Simulation summary

Crystal	Case	Method	Remark	Result
bare ($\bar{1}$11) surface of monoclinic HfO$_{2}$	Si atom (bonded to O and 3 C) of intact adsorbed SiMe3(OMe), surface coverage 0.76 nm⁻²	HSE06 ΔSCF on r2SCAN+rVV10 geometries	not checked against measurements	core-level Si 2p3/2 binding-energy shift (relative to Si bonded to O and 3 C in gaseous SiMe3(OMe)) 0.50 eV
α-cristobalite SiO$_{2}$(101) with 4.9 Q³ silanols/nm²	Si atom (in C2H7O3Si; bonded to O and 2 C, and to O of the surface) of the adsorbed product of the step O-SiHMe2* + O3 → O-SiMe2(OOOH)* (earlier: SiH2Me2 binds at O-H and loses H as H2), surface coverage 0.61 nm⁻²	PBEsol ΔSCF on r2SCAN+rVV10 geometries	not checked against measurements; the product may have lower forms	core-level Si 2p3/2 binding-energy shift (relative to Si bonded to 2 H and 2 C in gaseous SiH2Me2) 0.73 eV